First-principles data

| crystal | case | functional | remark | I_IR per cell (in-plane, x + y) [km/mol] |
|---|---|---|---|---|
| α-cristobalite SiO2(101) with 4.9 single silanols per nm² | band of the Si-O stretch of OH bonded to Hf and Si (one mode per cell) at the reacting site after the step O-H* + HfCp(NMe2)3 → O-Hf(NMe2)3* + CpH, 1.6 nm² cell | PBEsol | not checked against measurements; the product may have lower forms; rough, from few k-points | 280 |